Calculated properties

Formula & Theory & Remark & Effective work function of the metal on the dielectric [eV] \\
\hline
CrTi/a-ZrO$_2$ & r2SCAN meta-GGA & a learned potential made the glass; this method failed a lab check: effective work function on HfO₂ & 3.78 \\